Computed values

| compound | symmetry | system | theory | remark | result |
|---|---|---|---|---|---|
| BaGaAlO4 | C2 | - | r2SCAN meta-GGA | without LO-TO splitting | highest optical phonon frequency at Γ 865 cm^-1 |
| tantalum nitride | I4_1md | electrons | HSE06+SOC | - | (PF/τ)_max (300 K) 19 ×10¹⁰ W/(m K² s); (PF/τ)_max (600 K) 69 ×10¹⁰ W/(m K² s); (PF/τ)_max (900 K) 130 ×10¹⁰ W/(m K² s) |